Simulation summary

Compound  Symmetry  Functional  Remark  Result
Ba3AgAl4  Pmmn  DFT (r2SCAN)  -  Al–Al nearest-neighbor distance 2.71 Å; Ag–Al nearest-neighbor distance 2.72 Å; Ba–Ag nearest-neighbor distance 3.25 Å
hexagonal Sc4AuC2S  P-6m2  DFT (r2SCAN)  -  maximum ρλ over the transport axes 165 ×10⁻¹⁶ Ω m²; transport spin polarisation 6 %
tetragonal MgIr5Al4  P4/mmm  DFT (r2SCAN)  -  volume-normalised absorption cross-section of a small spherical particle in water over 400–700 nm 17 μm²/μm³; volume-normalised absorption cross-section of a small spherical particle in water over 700–1350 nm 7.6 μm²/μm³
double perovskite Sm2CoMnO6  -  r2SCAN+U  4f levels left out; 4f moments left out  rate of change of the band gap with pressure 4.3 meV/GPa; calculated slope of Eg versus the natural logarithm of volume -0.79 eV; log-log slope of magnetic moment versus volume 0.22; bulk modulus under hydrostatic loading 183 GPa
orthorhombic PbBeF4 (lead tetrafluoroberyllate)  Pnma  r2SCAN+rVV10  -  average Bader charge of Pb 1.66 e; average Bader charge of Be 1.78 e; average Bader charge of F -0.86 e
Ca3SnSe4  Cmmm  r2SCAN+rVV10  -  elastic stiffness constant C11 98.5 GPa; elastic stiffness constant C12 18.5 GPa; elastic stiffness constant C13 46.8 GPa; elastic stiffness constant C22 126 GPa; elastic stiffness constant C23 18.1 GPa; elastic stiffness constant C33 95.5 GPa
tetragonal NbPd9Al2  P4/mmm  DFT (r2SCAN)  -  electron occupation of the 4d subshell per niobium atom 3.9; occupied Nb 4d band center relative to the Fermi level -3.24 eV; electron occupation of the 4d subshell per palladium atom 9.3; occupied Pd 4d band center relative to the Fermi level -3.02 eV; electron occupation of the 3p subshell per aluminum atom 1.9; occupied Al 3p band center relative to the Fermi level -3.87 eV
cubic Sr2HfTaO6  Fm-3m  DFT (r2SCAN)  -  bulk elastic modulus 186 GPa
TiTaRhAu  P4mm  DFT (r2SCAN)  -  Fermi-level DOS including spin-orbit effects 0.46 per eV per atom
trigonal In2HfF6  P-3m1  r2SCAN shifted to the HSE06 gap  -  ordinary index no at 589 nm (E ⊥ c) 2.28; n (E ∥ c, λ = 589 nm) 1.67
monoclinic K2ZrCl4F2  C2/m  r2SCAN+rVV10  -  me* (DOS) 4.3 mₑ; conduction-band effective DOS at room temperature 2.2e+20 per cm³; spacing of the two lowest CBs 0.87 eV; effective hole mass 1.7 mₑ; effective hole mass for density of states calculations 2.4 mₑ; effective density of states for holes at room temperature 9.3e+19 per cm³
tetragonal SrPdAuGe2  I-4m2  DFT (r2SCAN)  -  electron occupation of the 4p subshell per germanium atom 3.2; occupied Ge 4p band center relative to the Fermi level -3.18 eV
monoclinic Cu5O4(PO4)2  Pc  DFT (r2SCAN)  -  E_hull 100 meV/atom; cohesive energy 4.38 eV atom⁻¹; D_calc 4.61 g cm⁻³
MgInF5  C2/c  DFT (r2SCAN)  -  elastic stiffness constant C11 201 GPa; elastic stiffness constant C12 32.2 GPa; elastic stiffness constant C13 61.5 GPa; elastic stiffness constant C22 170 GPa; elastic stiffness constant C23 71.7 GPa; elastic stiffness constant C33 148 GPa
trigonal Nb3SeI3Cl4  P3m1  r2SCAN+rVV10  -  me* (DOS) 7.3 mₑ; conduction-band effective DOS at room temperature 5e+20 per cm³; spacing of the two lowest CBs 0.68 eV; effective hole mass 8.3 mₑ; effective hole mass for density of states calculations 17 mₑ; effective density of states for holes at room temperature 1.8e+21 per cm³
Ba2Cu6P3  P-62m  DFT (r2SCAN)  -  volume-normalised absorption cross-section of a small spherical particle in water over 400–700 nm 17 μm²/μm³; volume-normalised absorption cross-section of a small spherical particle in water over 700–1350 nm 4.4 μm²/μm³
hexagonal Ba6PtSb2  P-62m  r2SCAN+rVV10  -  magnetic moment per atom 0.1 μ_B/atom
tetragonal CoTaWO6  P42nm  r2SCAN+U  -  me* (DOS) 7.8 mₑ; conduction-band effective DOS at room temperature 5.5e+20 per cm³; separation between the lowest conduction band and the next one of the same spin 0.00 eV; effective hole mass 7.4 mₑ; effective hole mass for density of states calculations 14 mₑ; effective density of states for holes at room temperature 1.3e+21 per cm³
orthorhombic MnFe14Si  Cmmm  DFT (r2SCAN)  -  magnetization 2.41 T; spin polarization at the Fermi level -44 %
TiSe3  P21/m  hybrid DFT (HSE06)  -  calculated smallest direct gap 0.71 eV; calculated E_gap with SO coupling 0.46 eV; calculated lowest direct bandgap including spin-orbit interaction 0.67 eV
cubic Na6ZnBr8  Fm-3m  r2SCAN+rVV10  -  E_hull 21 meV/atom; cohesive energy 2.98 eV atom⁻¹; D_calc 3.51 g cm⁻³
monoclinic Sr5SnTe6  C2/m  r2SCAN+rVV10  -  hole eff. mass (11° from [101]) 1.6 mₑ; hole effective mass along b 2.6 mₑ; hole eff. mass (11° from [10−1]) 4.1 mₑ
trigonal Ba2OBrF  P3m1  r2SCAN+rVV10  -  me* (DOS) 0.45 mₑ; conduction-band effective DOS at room temperature 7.6e+18 per cm³; spacing of the two lowest CBs 1.06 eV; effective hole mass 7.0 mₑ; effective hole mass for density of states calculations 17 mₑ; effective density of states for holes at room temperature 1.7e+21 per cm³
Ni2Pd2Pt  Immm  DFT (r2SCAN)  -  average volume per atom 13 Å^3/atom